[optPBE-vdW] hexagonal YZr₃ (No. 194): V/N = 25.2 A^3/atom